First-principles data

When the gas-phase dissociative ionization e⁻ + GeMe3(dmp) → GeMe3⁺ + dmp + 2 e⁻ (dmp: 3-dimethylaminopropyl) is calculated with B2GP-PLYP-D3(BJ)//ωB97X-D3(BJ) (remark: not checked against measurements), the thermochemical threshold energy at 0 K is 9.58 eV.
When an O atom (bonded to 2 In and 1 Ga at 1.82 to 2.14 Å) in amorphous In-Ga-O with In:Ga = 2:1 (defect-free, quenched sample 5) is calculated with HSE06 on r²SCAN geometries (remark: such values missed their lab check; a learned potential made the glass), the quadrupole coupling C_Q of ¹⁷O is 5.18 MHz.